| Compound | Space group | System | Functional | Remark | Result |
|---|---|---|---|---|---|
| HfN | Fm-3m | Sc on Hf's site | optB86b-vdW on r²SCAN geometries | not checked against measurements | solution energy (against bulk Sc and bulk Hf) -0.95 eV |
| clean TiN(100) | - | surface Ti atom (bonded to 5 N and H; 0.1 Å below the adsorbate-free surface's top heavy atom; one of 2 alike) beside intact adsorbed SiH2, coverage 0.86 per nm² | RPBE ΔSCF on r²SCAN+rVV10 geometries | its lab check passed, but had no case like this | core-level Ti 2p3/2 binding-energy shift (relative to the substrate's own line) 0.03 eV |
| monoclinic HfO2 | P21/c | Si on Hf's site next to Si on Hf's site, in its lowest form at each charge | DD-r²SCAN | not checked against measurements | lowest principal value of the elastic dipole (positive if it expands the crystal) (charge -2, Fermi level at the valence band top) -11.5 eV; middle principal value of the elastic dipole (positive if it expands the crystal) (charge -2, Fermi level at the valence band top) 13.5 eV; highest principal value of the elastic dipole (positive if it expands the crystal) (charge -2, Fermi level at the valence band top) 14.5 eV |
| tetragonal SrTiO3(001) with a TiO2 top layer, initially bare, after 9.9 HCl per nm² are adsorbed | - | reaction HCl(g) → HCl(surface, split or whole), 1.21 nm² cell | r²SCAN+rVV10 | not checked against measurements; a rebuilt layer, which a real surface needn't reach | mean reaction energy (from zero up to this coverage) -1.28 eV; mean reaction energy (from 7.4 per nm² up to this coverage) -0.50 eV |
| NTa | #189 | platinum interstitial (Pt_{i}) | PBEsol on r²SCAN geometries | not checked against measurements; may not be converged with the cell's size; it pushes an atom of N off its site | solution energy (against bulk Pt) 7.65 eV |
| Cu | #225 | ordered Hf-for-Cu substitution (1 per 16 Cu sites), neutral Cu15Hf cell of symmetry Im-3m, in tension along [110], other stresses relaxed | r2SCAN | - | true tensile stress (at 6% tensile strain) 3.75 GPa; true tensile stress (at 6.8% tensile strain) 3.69 GPa; true tensile stress (at 7.5% tensile strain) 3.56 GPa |
| COOH adsorbed on Al/Cu-terminated θ-CuAl2(101) | - | - | rev-vdW-DF2 | this method missed its lab check | formation energy (against H2O(g), CH4(g) and H2(g)) 1.31 eV |
| Ni(iPr-dad)2 adsorbed on Ni/Si-terminated NiSi(111) precovered with 3.9 I per nm² | - | 1.54 nm² cell, iPr-dad: 1,4-diisopropyl-1,4-diazabutadiene | rev-vdW-DF2 | this method missed its lab check on clean surfaces; it binds differently on the clean surface | change in adsorption energy from the clean surface (positive if weaker) 0.66 eV |